Computed values

| formula | case | functional | remark | result |
|---|---|---|---|---|
| bare Ru(0001) | reaction C3H4F3S* → C3H4F3* + S* at a full inhibitor layer of CF3C2H4SH (bound by CF3C2H4SH → C3H4SF3* + ½ H2; 5.7 per nm²), 1.57 nm² cell | transition-state theory on optB88-vdW//r2SCAN+rVV10 | r2SCAN+rVV10 missed its lab check on layers' densities and losses; with estimated vibrations | Arrhenius activation energy of the forward reaction (250 °C) 0.76 eV; log10 of the rate constant of the forward reaction in s⁻¹ (250 °C) 5.8; log10 of the forward rate per site in s⁻¹, ignoring the reverse reaction (250 °C) 5.8 |
| OH-terminated amorphous HfO2 (6.7 OH nm⁻²) | reaction O-H* + Y(MeCp)3 → O-Y(MeCp)2* + MeCpH (Y(MeCp)3 = tris(methylcyclopentadienyl)yttrium) at a full inhibitor layer of (dimethylamino)trimethylsilane (bound by SiMe3(NMe2) + H* → SiC3H9* + C2H7N; 2.5 per nm²), cell footprint 1.19 nm², gas pressure set to 10 Pa | transition-state theory on rev-vdW-DF2//r2SCAN+rVV10 | not checked against measurements; a surface atom is drawn up, over an unknown barrier; an unconfirmed saddle; one patch of a glass that a learned potential made; with estimated vibrations | Arrhenius activation energy of the reaction from the adsorbed state (250 °C) 2.37 eV; log10 of the rate constant of the reaction from the adsorbed state in s⁻¹ (250 °C) -11.8; log10 of the reverse rate constant in s⁻¹ (250 °C) 7.3; log10 of the reaction probability per collision (250 °C) -23.8 |
| OH-terminated amorphous Ta2O5 (4.7 OH nm⁻²) | H2 adsorbed on a full inhibitor layer of ethanol (bound by EtOH + OH* → C2H5O* + H2O; 4.7 per nm²), cell footprint 1.27 nm², gas pressure set to 10 Pa | transition-state theory on optB88-vdW//r2SCAN+rVV10 | r2SCAN+rVV10 missed its lab check on layers' densities and losses; one patch of a glass that a learned potential made; the slab has a lower form | log10 of the equilibrium fractional coverage by the intact molecule, ignoring reactions (250 °C) -7.3 |
| amorphous Al2O3 with 7.2 OH per nm², carrying the product of O-H* + Ru(acac)2(CO)2 → O-Ru(acac)(CO)2* + Hacac | reaction Ru(acac)(CO)2* + H2 → RuH(CO)2* + Hacac, cell footprint 2.22 nm², gas pressure set to 10 Pa | transition-state theory on optB88-vdW//r2SCAN+rVV10 | not checked against measurements; one patch of a glass that a learned potential made; the slab has a lower form | log10 of the net rate per site in s⁻¹, ignoring competing reactions (150 °C) -2.4; log10 of the net rate per site in s⁻¹, ignoring competing reactions (250 °C) -1.5; log10 of the net rate per site in s⁻¹, ignoring competing reactions (350 °C) -0.9; log10 of the net rate per site in s⁻¹, ignoring competing reactions (450 °C) -0.4 |
| bare Cu(111) slab | RuO4 adsorbed on a full inhibitor layer of butyl(dimethylamino)dimethylsilane (bound by SiMe2(nBu)(NMe2) → SiC8H20N* + ½ H2; 1.3 per nm²), less one molecule per cell,, cell footprint 1.48 nm², gas pressure set to 10 Pa | transition-state theory on rev-vdW-DF2//r2SCAN+rVV10 | not checked against measurements; a better pose may have been missed; with estimated vibrations | log10 of the equilibrium fractional coverage by the intact molecule, ignoring reactions (250 °C) 0.0 |
| bare W(110) slab | reaction [C6H6N]* + Hf(MeCp)2Me(OMe) → Me* + [C6H6N]Hf(MeCp)2(OMe)* (Hf(MeCp)2Me(OMe) = methoxo(methyl)bis(methylcyclopentadienyl)hafnium) at a full inhibitor layer of aniline (bound by aniline → C6H6N* + ½ H2; 2.7 per nm²), 1.48 nm² supercell | r2SCAN+rVV10 | an unconfirmed saddle | Bader charge of the reacting W atom at the transition state 0.26 e; Bader charge of the reacting N atom at the transition state -1.24 e; Bader charge of the reacting Hf atom at the transition state 2.17 e; Bader charge of the reacting C atom at the transition state -0.46 e |
| bare Pt(111) | HfCl4 adsorbed on a full inhibitor layer of pyridine (bound by pyridine → C5H4N* + ½ H2; 4.2 per nm²), 1.67 nm² cell, gas at 10 Pa | transition-state theory on rev-vdW-DF2//r2SCAN+rVV10 | not checked against measurements; with estimated vibrations | log10 of the equilibrium fractional coverage by the intact molecule, ignoring reactions (250 °C) -9.7 |
| OH-terminated amorphous SiO2 (4.1 OH nm⁻²) | reaction O-H* + Cu(dmap)2 → O-Cu(dmap)* + Hdmap (Cu(dmap)2 = bis(1-dimethylamino-2-propoxo)copper) at a full inhibitor layer of (dimethylamino)trimethylsilane (bound by SiMe3(NMe2) + H* → SiC3H9* + C2H7N; 2.8 per nm²), cell footprint 1.45 nm², gas pressure set to 10 Pa | transition-state theory on r2SCAN+rVV10 | not checked against measurements; one patch of a glass that a learned potential made; the slab has a lower form; with estimated vibrations | log10 of the reverse rate constant in s⁻¹ (250 °C) 7.9; log10 of the reaction probability per collision (250 °C) -22.6 |
| bare Mo(110) slab | (1,3-cyclohexadiene)(p-cymene)ruthenium adsorbed, 1.12 nm² supercell | r2SCAN+rVV10 | crowded by its periodic images; the adsorbed molecule has a nearly broken bond | molecular adsorption energy (negative if bound) -5.40 eV |
| hydroxylated monoclinic ZrO2(-111), with 4.5 bridging OH per nm², carrying the product of Ru(chd)(CO)3 → Ru(chd)(CO)2* + CO | reaction Ru(chd)(CO)2* + H2 → Ru(chd)(CO)(H2)* + CO, 1.33 nm² supercell | ωB97M-V//r2SCAN+rVV10 | not checked against measurements | activation barrier (from the adsorbed state) 1.21 eV; transition-state energy (relative to the separated reactants) 1.07 eV; reaction energy (from the separated reactants to the adsorbed products) 0.68 eV; reaction energy (from the separated reactants to the separated products) 0.97 eV; desorption energy of the gaseous product 0.29 eV |
| Si(100)-(2×1) surface with one NH2 and one H per dimer and all NH2 groups aligned on one side of the row | reaction MoCl5 → MoCl5* (in which the surface's Si-Si bond parts), cell footprint 1.18 nm², gas pressure set to 10 Pa | transition-state theory on rev-vdW-DF2//r2SCAN+rVV10 | this method missed its lab check on sticking probabilities; includes a rearrangement of the surface; the adsorbed molecule has a nearly broken bond; with estimated vibrations | log10 of the rate constant of the reaction from the adsorbed state in s⁻¹ (250 °C) -1.2 |
| bare TiN(100) | reaction [C2H5S2]* + MoCl5 → Cl* + [C2H5S2]MoCl4* at a full inhibitor layer of 1,2-ethanedithiol (bound by ethanedithiol → C2H5S2* + ½ H2; 3.4 per nm²), 1.78 nm² cell, gas at 10 Pa | transition-state theory on optB88-vdW//r2SCAN+rVV10 | not checked against measurements; its electronic state is in doubt; the adsorbed precursor is ionized, so this holds only at about one per cell; the product can fall back, so it assumes a further step that takes 1 s; the reference layer relaxed to a lower form; with estimated vibrations | log10 of the net rate per site in s⁻¹, ignoring competing reactions (250 °C) -2.6; log10 of the net rate per site in s⁻¹, ignoring competing reactions (400 °C) -3.3; log10 of the net rate per site in s⁻¹, ignoring competing reactions (550 °C) -5.3 |